Computed values

manganese(III) phosphate in C2/c / r²SCAN+U shifted to the HSE06 gap / RI at 589 nm (vibration direction 39° from a): 1.82 / n at 589 nm along the indicatrix axis 45° from the crystallographic c axis: 2.07 / index of refraction for b-polarized light (589 nm): 2.07 [lab value: MnPO4 (purpurite, Pnma): refractive index 1.92 (single crystal, at 589 nm, greatest principal value)]
C6H12PON3 in R3m / r²SCAN+rVV10 shifted to the HSE06 gap / refractive index at 589 nm (E ⊥ c): 1.69 / index of refraction along c at a wavelength of 589 nm: 1.76